First-principles data

zirconium trisulphide (No. 11)
functional: DFT (LDA)
calculated band gap: 0.95 eV
measured: optical gap = 2.2 eV (ZrSe3 type, optical absorption)

MoCoNi2 intermetallic, film, in (001) orientation,, ~8 Å thick ({0001} of the parent hexagonal lattice), outermost Co replaced by Ag
functional: DFT-PBEsol
density of states within about 0.2 eV of the Fermi level: 1.123 states/eV per atom